First-principles data

## aminated (001) surface of monoclinic HfO2 with 3.8 bridging NH2 and 3.8 bridging OH groups per nm², surface Hf atom (bonded to 6 O, and to O of the adsorbate; 1.6 Å below the adsorbate-free surface's top heavy atom) beside reacted CO2 (turned into CH2NO2 (with NH2 from the slab, on Hf)), areal coverage of 0.95 per square nanometer
r2SCAN ΔSCF on r2SCAN+rVV10 geometries results
remark: its lab check passed, but had no case like this; the surface is metastable, as it has a lower form; its calibration, in a metal, may not carry over; other products may be lower; less sure for a transition metal in a compound
core-level Hf 4f7/2 binding energy (from the vacuum level of the adsorbate-free surface, calibrated to one measured line): 21.08 eV